{"compound": "orthorhombic Rb2SnF4", "space_group": "Pnma, No. 62", "system": "(0 1 0) face", "method": "DD-RSH-CAM, as a correction to r²SCAN", "IP (DD-RSH-CAM, most stable surface) [eV]": 5.29, "depth of the DD-RSH-CAM conduction band minimum below the vacuum level [eV]": 1.04}